First-principles data

GGA-PBEsol predicts that a neutral Li-on-Hf antisite in Li2HfMoO6 (space group R3) (40-atom cell, from the pure elements) has an E_f of 11.12 eV.
AM05 gives the (100) surface of Co2CSe (space group Pmn21) (7.0 Å film) a density of states within about 0.2 eV of the Fermi energy of 0.606 states/eV per atom.
r²SCAN predicts that neutral Va_{Sc} in B2 ScAg (space group Pm3̄m, cubic) (32-site supercell, μ_Sc at the Sc-rich limit) has an E_f of 2.09 eV.
PET-OMat-S (machine-learned potential) gives neutral Se_{S} (6-fold site) in a sheet of ordered Sc₂S₁.₅Se₁.₅ (20-atom cell, chemical potentials of the pure elements) an E_f of 0.29 eV.